At the MACE-MPA-0 (machine-learned potential) level, Bi2RuFeO6 [R3] shows a volume of 13.0 Å³ per atom.
At the GLLB-SC level, SrI2 [Fm-3m] (+1.5% biaxial strain in the (001) plane) shows a hole mass (harmonic mean over directions) of 0.683 m_e.
At the PET-MAD-S 1.6 (machine-learned potential) level, TiSSe [P3m1] (remark: doubtful: it includes the strain energy of another functional's geometry) shows an energy of formation of -1.40 eV per atom.
At the DFT (r2SCAN) level, L12 Ni3Pt shows a volume of 11.9 Å³ per atom.
At the DFT (LDA) level, SnGeSeTe [R3m] (remark: without LO-TO splitting) shows a top optical phonon of 173 cm⁻¹.
At the DFT (PBE) level, PtFe [I41/amd] shows a net moment of 1.63 μB per atom. When PtFe (L1_0, P4/mmm) is measured, the saturation moment per atom is 1.7 μB (approximate value, magnetometry).
According to DFT (PBE), Ni3In [Pm-3m] has a density of states within about 0.2 eV of the Fermi level of 1.009 states/eV per atom, a mean Fermi velocity of 2.311 10⁵ m/s, a spin polarisation near the Fermi level of -53.00 % and a largest spin moment on one atom of 0.249 μB.
At the DFT (LDA) level, BaMn2Bi2 [I4/mmm] shows a net moment of 0.00 μB per atom.